C6H7FO3 [P1], at 2 GPa / r²SCAN+D3(BJ) / calculated Eg^dir: 5.523 eV